Calculated properties

formula & symmetry & functional & frequency of the lowest Γ-point optical mode (negative values denote imaginary frequencies) [1/cm] \\
\hline
HfFe2Ge & Fm-3m & DFT-LDA & 201.8 \\